DFT results

At the PBE0-D3(BJ)/SMD//B3LYP-D4 level, the aqueous cleavage of the Si-C bond of Si(CH2SiH3)(OH)2-CH2SiH3 (a cluster model of SiC or SiCO) by acid hydrolysis with H3O⁺ (3 further explicit waters, etchant at 1 mol/L, direct path with no adduct) (remark: this method missed its lab check; the change with temperature is unreliable; a lower path may exist; probably too high, as the hydronium must stay beside the bond) shows a common logarithm of the transition-state theory (TST) rate per bond per second in 1 molar etchant at 80 °C of -10.9 and a common logarithm of the transition-state theory (TST) rate per bond per second in 1 molar etchant at 160 °C of -8.3.